Computed values

- Ti₃V₃Au₂ (Pmm2): r2SCAN Js 0.066 T, DOS spin polarization at EF 10 %
- RbAuNpSe₃ (Cmcm): HSE06 calculated E_gap 1.42 eV
- lithium peroxide (C2/m): r2SCAN DOS effective mass md* of the conduction band 2.0 m_0, Nc at 300 K 7.1e+19 cm⁻³, energy difference between the first and second conduction bands 4.17 eV, hole mass 2.7 m_0, effective hole mass for density of states calculations 4.2 m_0, valence band effective density of states Nv at 300 K 2.1e+20 cm⁻³
- FrAcPo₂ (R3̄m): r2SCAN+rVV10 DOS effective mass md* of the conduction band 1.2 m_0, Nc at 300 K 3.3e+19 cm⁻³, energy difference between the first and second conduction bands 1.72 eV, hole mass 0.78 m_0, effective hole mass for density of states calculations 1.5 m_0, valence band effective density of states Nv at 300 K 4.4e+19 cm⁻³
- Ba2GeP2 (P21/c): r2SCAN+rVV10 average Ba Bader charge 1.33 e, average Ge Bader charge 0.04 e, average P Bader charge -1.34 e
- luberoite (Pt₅Se₄): r2SCAN resistivity × MFP, worst axis 28.9 ×10⁻¹⁶ Ω m²
- MnH2P2O7 (C2/c): r2SCAN+U dE_g/dP -10.8 meV/GPa, calculated dE_g/d ln V 0.64 eV, calculated direct-gap volume deformation potential aV 0.61 eV, d ln M/d ln V 0.02, K 59.2 GPa
- CaEuSb (I4/mmm): r2SCAN+rVV10 abs(m_spin) on Eu (SOC) 6.93 Bohr magnetons
- LaAuGe (P6₃mc): r2SCAN number of 5d electrons per lanthanum atom in filled states 2.0, mean energy of the filled lanthanum 5d states measured from the Fermi level -2.95 eV, number of 4f electrons per lanthanum atom in filled states 0.2, mean energy of the filled lanthanum 4f states measured from the Fermi level -2.10 eV, number of 5d electrons per gold atom in filled states 9.5, mean energy of the filled gold 5d states measured from the Fermi level -5.35 eV
- Sr3AlV2O9 (P-3m1): HSE06 maximum absolute local magnetic moment on V (atomic-sphere integration) 0.72 Bohr magnetons
- FeIr₃ (P4/mmm): r2SCAN volume-specific absorption cross-section σ_abs/V of a small sphere in H₂O (400–700 nm) 7.7 μm²/μm³, volume-specific absorption cross-section σ_abs/V of a small sphere in H₂O (700–1350 nm) 2.2 μm²/μm³
- Zr₄GeTe₅ (C2/m): HSE06 calculated E_gap 0.00 eV